Task: estimate the r²SCAN result for an O atom (bonded to 2 In, 1 Ga and 1 Zn at 1.88 to 2.22 Å) in a-InGaZnO4 (cooling rate 3 K/ps) (undefected host, quenched structure no. 2) (remark: such values missed their lab check; a learned potential made the glass).
Answer: ¹⁷O quadrupolar coupling constant C_Q 2.80 MHz and asymmetry parameter η of the electric field gradient tensor 0.57

Q: What does r2SCAN+rVV10 give for hydroxylated rutile SnO2(110), with 4.7 terminal OH and 4.7 bridging OH per nm², after adsorbing 6.2 HCl per nm² (1.29 nm² cell) (remark: from a provisional projection; sensitive to the slab's thickness)?
A: The mean ICOHP of the intact Sn–O back bonds before modification, for surface Sn bonded to 1 Cl of the added atoms is -4.54 eV and the mean ICOHP per intact Sn–O back bond in the modified surface, surface Sn carrying 1 added Cl is -4.50 eV.

Q: What does LDA on r2SCAN+rVV10 geometries give for a NiAl(001)/PbTiO3(001)/NiAl(001) capacitor (P4mm film, Ni-terminated electrodes) under short-circuit boundary conditions (17 cation-containing layers, PbO facing the electrodes, NiAl of CsCl type strained into registry with the film, atomically abrupt, monodomain) (remark: not checked against measurements; a band edge may be pinned at the Fermi level)?
A: The out-of-plane electric field in the film (negative when opposite to the polarization) is -2.0 MV/cm.

Q: What does RPBE give for the twin boundary on (31-44) in hcp Re (remark: the same calculation in r2SCAN missed its lab check; may depend on the cell's size)?
A: The GB energy is 1.613 J/m2.

Task: estimate the BEEF-vdW on rev-vdW-DF2 geometries result for an ordered monolayer of the thiol C12H26S (R-SH → RS* + ½ H2, R = dodecyl) on bare Cu(111) (3.64 molecules per nm², 1 per cell) (remark: not checked against measurements).
Answer: substrate work function before coating 4.99 eV

Task: estimate the HSE06-D3(BJ)//r2SCAN+rVV10 result for the reaction O-TaCl4* + NH3 → O-TaCl3(NH2)* + HCl (co-reactant's ligand exchange; following O-H* + TaCl5 → O-TaCl4* + HCl; the grafted Ta is bonded to one O and one OH of the surface) on α-cristobalite SiO2(101) with 4.9 Q3 silanols (single Si-OH) per nm² (in-plane supercell area 1.63 nm²) (remark: r2SCAN+rVV10 missed its lab check on barriers).
Answer: forward reaction barrier from the adsorbed state 1.57 eV, transition state energy with respect to the isolated reactants 0.03 eV, barrier for the back reaction of the adsorbed products 0.02 eV and ΔE‡_overall, largest rise from any state to a subsequent one, desorption step included 1.93 eV

Task: estimate the r2SCAN (VASP) result for Sb on Au's site at the coherent twin boundary on (111) in Au (space group Fm-3m).
Answer: net atomic charge of Sb from Bader analysis, site nearest the fault plane 0.7 e, d_min(Sb–Au) at the site closest to the fault plane 2.962 Å, off-center displacement of Sb at the site closest to the fault plane 0.00 Å, Bader charge on Sb in the bulk-like region far from the fault 0.7 e, shortest Sb–Au bond length far from the fault 2.953 Å and Sb off-site displacement (far from the fault plane) 0.00 Å

Q: What does optB88-vdW//rev-vdW-DF2 give for N2 adsorbed on the Co/Si-terminated CoSi(100) surface (remark: the same calculation in rev-vdW-DF2 missed its lab check on binding energies)?
A: The harmonic Gibbs free energy of adsorption at 10 Pa and 200 °C is 0.13 eV, the harmonic Gibbs free energy of adsorption at 10 Pa and 300 °C is 0.35 eV and the harmonic Gibbs free energy of adsorption at 10 Pa and 400 °C is 0.57 eV.

Task: estimate the ωB97X-D3(BJ) result for gaseous SiH2Br2⁺ (doublet, cation of: dibromosilane).
Answer: center–ligand internuclear distance R(Si–H) 1.463 Å, center–ligand internuclear distance R(Si–Br) 2.242 Å, ∠Br–Si–Br 80 °, angle subtended at Si by Br and H 112 ° and ∠H–Si–H 121 °

Task: estimate the HSE06 ΔSCF on r2SCAN geometries result for a Zn atom (neighbours O at 1.95, 1.95, 2.17, 2.17 and 2.21 Å; nearest metal Ga at 2.94 Å) in amorphous multicomponent oxide with In, Ga and Zn cations in a mole ratio of 1:3:2 (undefected host, quenched structure no. 2) (remark: not checked against measurements; a learned potential made the glass).
Answer: Zn 2p core-level shift (CLS) from the mean Zn binding energy in the pristine film 0.14 eV

Task: estimate the r²SCAN result for InAs (F-43m) with Ge on 3.12% of the In sites (5.6×10²⁰ cm⁻³) (periodic array of neutral dopants, at the undoped r2SCAN+rVV10 lattice, no spin-orbit coupling) (remark: not checked against measurements).
Answer: shift of the valence band maximum on doping, referenced to the host atomic cores -0.036 eV, VBM spectral weight 99 %, fraction of the valence band edge state on germanium 0.3 %, host-core-aligned shift of the conduction band minimum (CBM) with doping -0.167 eV, fraction of spectral weight preserved at the conduction band edge 90 % and Ge share of the CB edge 3.9 %

Q: What does rev-vdW-DF2//r2SCAN+rVV10 give for the reaction N-H* + MoO2Cl2 → N-MoO2Cl* + HCl at a full inhibitor layer of acetic acid (bound by AcOH + NH2* → C2H3O2* + NH3; 4.3 per nm²) on NH2/NH-terminated amorphous Si3N4 (4.3 NH2/nm², 4.3 NH/nm²) (in-plane cell area 1.16 nm²) (remark: not checked against measurements; its edge-sharing tetrahedra may be unusually reactive; one patch of a glass that a learned potential made; the slab has a lower form)?
A: The TS energy relative to separated reactants is 0.66 eV, the transition-state energy relative to the adsorbed state is 1.45 eV, the final-state energy with products adsorbed, relative to reactants at infinite separation is -0.06 eV and the ΔEr for non-interacting reactants going to non-interacting products is 0.22 eV.

Task: estimate the ωB97M-V/SMD//B3LYP-D4 with 12 explicit outer waters result for aqueous [Al(C7H4O3)(H2O)4]⁺ (octahedral, singlet, ligand bound by 1 carboxyl O and 1 phenolic O; ligand, in any protonation state: salicylate).
Answer: total outer-water charge (IAO) 0.48 e

Q: What does B2GP-PLYP-D3(BJ)//ωB97X-D3(BJ) give for the gas-phase DEA reaction HfCl3(NSi2H6) + e⁻ → HfCl2(NSi2H6)⁻ + Cl (remark: not checked against measurements)?
A: The reaction threshold energy from thermochemistry at 0 K is 3.99 eV.

Q: What does r2SCAN on HSE06 geometries give for the aluminum–vacancy complex (Al_{Zr}–V_{O}) in ordered Hf0.5Zr0.5O2 (space group Pc, no. 7) (polar orthorhombic phase, Hf and Zr in alternate (001) planes, charge +2, spin 1/2, on the O site with 2 Hf and 2 Zr at a mean 2.19 Å, about C1 symmetry, nucleus: Al with 6 O at 1.92 to 1.98 Å, part of the defect, 1.95 Å from the atom with the most spin)?
A: The ²⁷Al quadrupolar coupling constant is 3.34 MHz and the atomic spin population (Voronoi partitioning) is -0.009 electrons.

Q: What does HSE06-D3(BJ)//r2SCAN+rVV10 give for the etch step (*O)(*Si)(*SiH)SiH + HCl(g) → (*Si)(*SiH)SiHCl + *OH (HCl breaking the Si-O back bond; O inserted in one of its back bonds) on (2×1)-reconstructed Si(100) surface with each dimer atom capped by a single H (A_cell = 1.18 nm²) (remark: r2SCAN+rVV10 missed its lab check on barriers)?
A: The ΔE‡ relative to the adsorbed reactants is 1.02 eV, the barrier height relative to the separated reactants is 0.68 eV, the reverse activation energy is 0.22 eV and the overall activation energy (maximum energy increase from any state to any subsequent state) is 1.02 eV.

Q: What does PBEsol on r2SCAN geometries give for the (0001) 1SSF(3,1) in silicon carbide (space group P63mc, no. 186) (4H polytype, Zhdanov symbol read towards the Si-terminated face, in-plane biaxial strain of −2% (compressive)) (remark: not checked against measurements)?
A: The fault energy per unit area is 18.7 mJ/m².

Task: estimate the transition-state theory on ωB97M(2)//PBE0-D3(BJ) with Lindemann falloff result for the gas-phase reaction Al(CH3CH(CH2)CH3)Cl2 → Al(CH3)Cl2 + CH3CHCH2 (remark: the same calculation in ωB97M-V missed its lab check on main-group rates).
Answer: log10 of the rate constant in s⁻¹ at 300 °C in 100 Pa of N2 -1.7

Q: What does RPBE//rev-vdW-DF2 give for the elementary step CHCHCHCHCHO* + O* → CHCCHCHCHO* + OH* on Mo(110)?
A: The barrier height from the separately adsorbed reactants is 1.74 eV.

Task: estimate the r2SCAN molecular dynamics result for a recoiling O atom in Al2O3 (corundum structure, bonded to 4 Al, 190-atom cell at 0 K, kicked along [-0.23 1 -0.77 0.51], 55° from pointing at a bonded neighbour, on a line that passes 0.7 Å from the O atom 2.6 Å ahead) (remark: this method missed its lab check in oxides; from the kinematics of one head-on collision with a free atom).
Answer: minimum hydrogen ion kinetic energy to reach the recoil threshold for any stable defect 168 eV, minimum helium ion kinetic energy to reach the recoil threshold for any stable defect 58.4 eV, minimum boron ion kinetic energy to reach the recoil threshold for any stable defect 38.9 eV, minimum fluorine ion kinetic energy to reach the recoil threshold for any stable defect 37.7 eV, minimum argon ion kinetic energy to reach the recoil threshold for any stable defect 45.8 eV and minimum arsenic ion kinetic energy to reach the recoil threshold for any stable defect 64.5 eV

Task: estimate the B2GP-PLYP-D3(BJ)//ωB97X-D3(BJ) result for the reaction W(CO)2(NH3)(g) + e⁻ → W(CO)2⁻(g) + NH3⁺(g) + e⁻ (remark: not checked against measurements).
Answer: reaction threshold energy from thermochemistry at 0 K 9.97 eV

Task: estimate the harmonic transition-state theory on r2SCAN+rVV10//rev-vdW-DF2 result for the reaction Ru(CH2CHCHCH2)(PhEt)* → Ru(cyclo[C(CHCH3)CHCHCHCHCH])(CH2CHCHCH2)* + H* on Ru(0001) precovered with 1.3 PhEt per nm² (1.59 nm² cell, PhEt: ethylbenzene) (remark: the same calculation in rev-vdW-DF2 missed its lab check on clean surfaces' barriers; may be too fast, as any rise to the separated fragments isn't counted).
Answer: log10 of the forward rate constant in s⁻¹ at 200 °C 9.8, log10 of the forward rate constant in s⁻¹ at 300 °C 10.3, log10 of the forward rate constant in s⁻¹ at 400 °C 10.7 and log₁₀ of the reaction probability per gas-surface collision at 300 °C, without blocking by the layer 0.0

Q: What does r2SCAN + transition-state theory with r2SCAN vibrations give for HfAl (space group Cmcm) (0.2 at.% excess Al) (remark: this method missed its lab check on diffusion in compounds; a lower path may exist)?
A: The diffusion activation energy Q in the a direction at 300 °C for net transport of entire formula units (not tracer diffusion) is 4.03 eV, the log10 Da of whole formula units (Da in cm²/s, net transport along a, not tracer) at 100 °C is -57.1, the log10 Da of whole formula units (Da in cm²/s, net transport along a, not tracer) at 300 °C is -38.3, the log10 Da of whole formula units (Da in cm²/s, net transport along a, not tracer) at 400 °C is -33.0, the D0,a(formula unit), net transport, not tracer is 0.001 cm²/s and the ΔV* for diffusion of whole formula units ∥ a (net transport, not tracer) is 1.03 atomic volumes.

Q: What does RPBE on rescaled rev-vdW-DF2 geometries give for Mo in place of one Si atom 1.5 Å below the Si-terminated IrSi(011) surface (axes b < a < c) (remark: the same calculation in rev-vdW-DF2 missed its lab check on pure metals; a whole plane shifted sideways, so it may depend on the slab's size; reference state: a whole plane shifted sideways, so it may depend on the slab's size)?
A: The segregation energy relative to the equivalent site 4.5 Å below the surface (negative if this site is favored) is -0.04 eV.